bare Al(111), reaction SiH2Cl2 → SiH2Cl* + Cl* (dissociative adsorption), 1.10 nm² cell by rev-vdW-DF2//r2SCAN+rVV10 (remark: not checked against measurements) → pre-reaction adsorption energy, negative when bound -0.84 eV, E(product) − E(separated reactants) -0.72 eV, reaction energy relative to the separated reactants, product at the best site found -0.96 eV
tin on the zinc site near the interface of a-Al2O3 on a-InGaZn4O7, a-Al2O3 side, 0.3 Å from interface 2, site with 3 O nearest neighbors by TASK (remark: one site in one model; the same calculation in HSE06 missed its lab check) → effective correlation energy U_eff at charge state +1 -0.16 eV
HfZrO4 (Pc), Y on Zr's site, polar orthorhombic phase, Hf and Zr in alternate (001) planes, charge +1, spin 1, about C1 symmetry, nucleus: O with 2 Hf at 2.11 to 2.15 Å, 1 O at 2.34 Å and 1 Y at 2.39 Å, 2.95 Å from the atom with the most spin by PBEsol on HSE06 geometries (remark: a lower, rearranged state exists) → isotropic ¹⁷O hyperfine constant A_iso -14.4 MHz, ¹⁷O anisotropic HFCC A_aniso (A∥ = A_iso + 2A_aniso) -35.4 MHz, ¹⁷O quadrupolar coupling constant C_Q -7.12 MHz, ∫(ρ↑ − ρ↓) dV over the atom's Voronoi cell 0.468 electrons
interface between SiO2 and Si(001) in model 2, Si dangling bond (backed by three Si, a centre of the Pb family) with added F near the interface, in the silicon, 1.1 Å away from interface 1 by r²SCAN (remark: one site in one model; the site was built around H, so may be tight; a lower structure may be missing; not checked against measurements) → passivation reaction energy ΔE_r (products minus reactants, F2 molecules as the atom reservoir, E_F at mid-gap of Si) -4.74 eV, reaction energy ΔE of defect + HF → passivated defect + 1/2 H2 (Fermi level at Si midgap, negative when exothermic) -1.92 eV
reaction SiH3N(C(CH3)(NCH3))(CH3)* → SiH2N(C(CH3)(NCH3))(CH3)* + H* on Sc/Si-terminated ScSi(010) (axes c < a < b) by harmonic transition-state theory on rev-vdW-DF2 (remark: this method missed its lab check on barriers; it probably has a faster way to split) → log10 k_fwd (s⁻¹) at 200 °C 10.5, log10 k_fwd (s⁻¹) at 300 °C 11.1, log10 k_fwd (s⁻¹) at 400 °C 11.5, common logarithm of the rate constant of the back reaction in s⁻¹ per site, at 300 °C and unit coverages 8.1, log₁₀ of the surface reaction probability per collision from the gas phase at 300 °C 0.0
amorphous Al2SiO5, reaction Al-O + HBr → Al-Br + H-O of one molecule with one Al-O bond, at one 1.81 Å bond picked as typical, with the attacked Al bonded to 4 O, and the leaving O to 3 Al at angles of 110° and 115° to the bond by transition-state theory on r2SCAN+rVV10 (remark: not checked against measurements; a learned potential made the glass; other bonds change too; the attacked bond doesn't fully break; no tunnelling or back reaction) → decadic logarithm of the kinetic prefactor in s⁻¹ with the zero-point vibrational term at 25 °C 13.4, decadic logarithm of the kinetic prefactor in s⁻¹ with the zero-point vibrational term at 400 °C 12.9, decadic logarithm of the kinetic prefactor in s⁻¹ with the zero-point vibrational term at 900 °C 12.7
theta-Al2O3 (C2/m), interstitial Ar (Ar_i) diffusion, path: the lowest for long-range travel along one line, charge 0 by r²SCAN (remark: not checked against measurements) → activation energy for migration under hydrostatic strain, volume change -1.5% 0.347 eV, activation energy for migration under hydrostatic strain, volume change +1.5% 0.342 eV, migration energy at -2% biaxial strain in the (001) plane 0.382 eV, migration energy at +2% biaxial strain in the (001) plane 0.320 eV, hopping barrier at ε = -1% under uniaxial stress σ ∥ [100] 0.317 eV, hopping barrier at ε = +1% under uniaxial stress σ ∥ [100] 0.367 eV
MoSi2 (I4/mmm), S trapped at a vacancy of Si, S next to 5 Mo and 9 Si by r2SCAN+rVV10 on rescaled r2SCAN geometries (remark: not checked against measurements) → vacancy trapping energy of interstitial sulfur neglecting zero-point energy (positive when trapping is favorable) 7.40 eV, S–vacancy binding energy (relative to interstitial S, positive for attraction, with r2SCAN ZPE correction) 7.42 eV
Ni(CH3CH(CH2)CH3)(tmeda)Cl adsorbed on Al-terminated Ni2Al3(10-11), tmeda: tetramethylethylenediamine by optB88-vdW//rev-vdW-DF2 (remark: the same calculation in rev-vdW-DF2 missed its lab check; some starts fell apart, so it may be short-lived) → formation energy (reference states: Ni(s), CH4(g), NH3(g), HCl(g), H2(g)) 6.42 eV
ligand-exchange pathway from RhCl3 + SiH2I2 to RhCl2I + SiH2ClI in the gas phase by PW6B95-D3(BJ)//ωB97X-D3(BJ) (remark: not checked against measurements; a ground state's spin is unsure; a lower saddle may exist) → ΔH‡ (298 K, triplet path, vs. separated reactants) -48.9 kJ/mol
gaseous Ta(O)H(OiPr)2, name: hydridodiisopropoxooxotantalum by binary-encounter-Bethe (BEB) theory on Hartree-Fock orbitals with an ωB97M-V threshold (remark: not checked against measurements) → electron-impact total ionization cross section (TICS) at 12 eV 0.137 Å², electron-impact total ionization cross section (TICS) at 15 eV 1.51 Å²
ferroelectric LiTaO3 (R3c), Re on Ta's site by r²SCAN → minimum Re–O interatomic distance in charge state +2 1.81 Å, Re off-site displacement, q = +2 0.05 Å, minimum Re–O interatomic distance in charge state 0 1.91 Å, Re off-site displacement, q = 0 0.06 Å, minimum Re–O interatomic distance in charge state -1 2.00 Å, Re off-site displacement, q = -1 0.08 Å
bare TiN (100) substrate, C atom (in C4H10O3P; bonded to 2 H and 2 C; one of 2 alike) of reacted BuPO3H2 (split into C4H10O3P (on Ti) and H (on Ti)), coverage 0.56 × 10¹⁴ cm⁻² by r2SCAN ΔSCF on r2SCAN+rVV10 geometries (remark: its lab check passed, but had no case like this; other products may be lower; the hole is probably overscreened in this small cell; a charge-transfer final state, so the main line may lie higher) → C 1s core-level binding energy relative to E_F (calibrated against one experimental peak) 286.27 eV
hydrolysis of the Si–O bond in the SiO2 cluster model SiF3-OSiH3 by H2O in aqueous solution, cluster-continuum, 1 added explicit waters, pure H2O, addition–elimination via an adduct by PBE0-D3(BJ)/SMD//B3LYP-D4 (remark: this method missed its lab check) → activation free energy at 25 °C (largest rise from the reactants or any earlier minimum) 52.2 kJ/mol, log10 of the Eyring rate constant per bond (s⁻¹) in pure water at 25 °C 3.6
HfB2 (P6/mmm), AlB2-type structure, in tension along [0001], other stresses relaxed by RPBE → true axial stress σ_t under 15% tensile strain 40.7 GPa, true axial stress σ_t under 17.5% tensile strain 44.4 GPa, true axial stress σ_t under 20% tensile strain 47.2 GPa, true axial stress σ_t under 22.5% tensile strain 49.6 GPa, true axial stress σ_t under 25% tensile strain 51.4 GPa, true axial stress σ_t under 27.5% tensile strain 52.5 GPa
amorphous In-Ga-O with In:Ga = 2:1, O atom (bonded to 4 In; 2.86 Å from the defect) at interstitial H (charge -1; as a hydroxyl; nearest metals In at 2.6 Å, In at 2.6 Å, Ga at 2.8 Å, Ga at 2.9 Å and In at 2.9 Å) by r²SCAN (remark: such values missed their lab check; a learned potential made the glass; it may ionize in a larger cell; metals trap two of the electrons, and in HSE06 such forms are almost never as stable as charge +1; includes a lasting rearrangement of the glass) → C_Q(¹⁷O) 1.97 MHz, EFG asymmetry parameter η 0.20
amorphous In-Ga-Zn-O (In:Ga:Zn = 2:1:3), H atom (neighbours In at 1.83 Å (which has 5 O), In at 2.05 Å (5 O); nearest O at 2.61 and 2.72 Å) at an O vacancy holding two H (charge 0; as two H on metals; the missing O was bonded to 4 In; nearest metals In at 2.2 Å, In at 2.3 Å, In at 2.4 Å, In at 2.8 Å and Zn at 3.0 Å) by HSE06 on r2SCAN geometries (remark: such values missed their lab check, which had only other elements; a learned potential made the glass) → C_Q (e²qQ/h) of ²H 0.063 MHz, EFG asymmetry parameter η 0.06
bare low-quartz SiO2(0001) closed by Si-O-Si bridges, band of the antisymmetric C-H stretch of CH3 bonded to N (the lower in wavenumber of 2 such; 2 modes per cell) at the reacting site after the step SiMe3(NMe2) → SiMe3* + NMe2*, cell area 1.4 nm² by PBEsol (remark: not checked against measurements; the product may have lower forms; rough, from few k-points) → infrared intensity per cell, sum of the two in-plane polarizations 100 km/mol
adsorbed CH3NCH2 on the Al-terminated (110) surface of Al3Ta at a preadsorbed Al coverage of 17.2 atoms nm⁻², surface cell area 1.4 nm² by rev-vdW-DF2 (remark: this method missed its lab check on clean surfaces; the surface itself rearranges) → adsorption energy, with more negative values meaning stronger binding -1.65 eV, change in adsorbate binding energy from the clean surface (positive = weakened, negative = strengthened) -0.07 eV
Ru(EtCp)2 adsorbed on Al-terminated RuAl(100) precovered with 6.2 CH3 per nm², 1.61 nm² cell by rev-vdW-DF2 → q_ads (Bader) -0.02 e, adsorption-induced work function shift Δφ -0.79 eV, top harmonic vibrational frequency of the adsorbed species 3193 cm⁻¹
ZrB2 (P6/mmm), Y on Zr's site by optB86b-vdW on r2SCAN geometries (remark: not checked against measurements; may not be converged with the cell's size) → Y impurity formation energy, referenced to bulk Y and bulk Zr 1.10 eV
ZrSi2 (Cmcm), O atoms randomly occupying interstitial sites, 5.9 for every 100 atomic sites of the perfect crystal by PBEsol → minimum interatomic distance r_min for O-O pairs 3.07 Å, shortest O–Zr distance 2.08 Å, shortest O–Si distance 1.65 Å, minimum interatomic distance r_min for Zr-Zr pairs 3.50 Å, shortest Zr–Si distance 2.60 Å, minimum interatomic distance r_min for Si-Si pairs 2.32 Å
tetragonal PbTiO3, point defect C_O, Wyckoff 2c, CN = 2 (Ti), d_avg = 1.97 Å, growth conditions minimizing the formation energy, with μ_C − μ_C(element) = 0 eV and μ_O − μ_O(element) = -2.69 eV by r2SCAN with HSE06 band edges (remark: not checked against measurements) → formation energy with the Fermi level at midgap 3.96 eV
Ta2C (P-3m1), V solute, chemical potentials bounded by the elemental phases or spontaneous vacancy formation, competing compounds not considered by RPBE on r2SCAN geometries (remark: the same calculation in r2SCAN missed its lab check) → equilibrium E_a for Ta-vacancy-assisted diffusion from the ground-state site, Ta-rich 8.23 eV, Q (V_Ta mechanism, equilibrium, C-rich, from the most stable site) 7.24 eV
gaseous WCp(CO)2, name: dicarbonyl(cyclopentadienyl)tungsten by B2GP-PLYP-D3(BJ)//ωB97X-D3(BJ) (remark: this method's mean absolute error is over its lab check's limit; a ground state's spin is unsure) → EA_ad 1.82 eV
bromellite (BeO), H_i–F_O complex, charge -2, atom: O with 3 Be at 1.57 to 1.58 Å, 3.7 Å from the defect by HSE06 ΔSCF on r2SCAN geometries (remark: such values missed their lab check) → O 1s core-level binding energy shift from the defect-free crystal -2.12 eV
tetragonal GeO2, interstitial Ar (Ar_i) diffusion, path: the lowest for long-range travel along one line, charge 0 by r²SCAN (remark: not checked against measurements) → diffusion energy barrier 0.24 eV, migration volume (positive if pressure raises the barrier) 1.8 Å3, strain derivative of the migration barrier for biaxial strain in the (001) plane (tensile positive) -45 meV/%, (∂E_m/∂ε)_min over orientations, uniaxial stress along [100], tension positive -56 meV/%, (∂E_m/∂ε)_max over orientations, uniaxial stress along [100], tension positive 33 meV/%
bare GaAs(110), surface Ga atom (bonded to 3 As, and to N of the adsorbate; 0.1 Å below the adsorbate-free surface's top heavy atom) beside the adsorbed product of the step NH3 → NH2* + H* (NH3 dissociates at a bond to H), coverage 0.74 per nm² by r2SCAN+rVV10 (remark: the product may have lower forms) → min. Ga-As bond distance 2.43 Å, longest Ga–As bond length 2.56 Å, Ga–N(ads) bond length 1.85 Å
unsupported w-ZnO(0001) film (P6_3mc, 6 cation layers), 2×2 cell (36 Å²), adsorbed ion pairs at 1 per cell, F⁻ on the positive face, H⁺ on the negative face by r2SCAN+rVV10 (remark: not checked against measurements; unsure, as the film's gap is nearly or fully closed in r2SCAN+rVV10; includes the effect of the field from its faces' net charge; the bare film is only metastable) → ΔE per surface charge pair added by HF uptake, vs. the bare slab (negative if favorable) -4.030 eV
polar orthorhombic (Pca21) HfO2 with Sc on 6.25% of the cation sites and compensating vacancies on 1.56% of the O sites, Hf30Sc2O63 SQS supercell, one configuration, matched to the polar phase's (001) plane at 0% biaxial strain, own lowest-energy orientation by r2SCAN+rVV10 (remark: not checked against measurements) → energy relative to the polar orthorhombic Pca2_1 film 0.0 meV per formula unit
ABC-type thermal ALD of Pt on Pt(111) (A = Pt(CH3)2(CO)2, B = O2, C = NH3), doses: 10 Pa for 2 s then 100 Pa for 10 s then 100 Pa for 10 s, with 5 s purges by a mean-field microkinetic model on rev-vdW-DF2 (worse than guessing on published processes) (remark: this model missed its lab check; the model has no sink for the precursor's carbon, so any that stays limits growth; saturation is unsure, as dense layers rebuild the surface; self-limited growth, with solid C favoured) → net growth per cycle (GPC) of Pt at 100 °C 3.3 atoms/nm², net growth per cycle (GPC) of Pt at 200 °C 6.9 atoms/nm²
Ru(0001)-(1×1)-H with H in all fcc hollows, surface Ru atom (bonded to 3 H and 9 Ru, and to In of the adsorbate; 0.1 Å above the adsorbate-free surface's top heavy atom) beside intact adsorbed InCl3, coverage 0.99 × 10¹⁴ cm⁻² by r2SCAN on r2SCAN+rVV10 geometries → ground-state QTAIM charge of Ru 0.06 e, final-state Bader charge of Ru, including the core-hole charge -0.25 e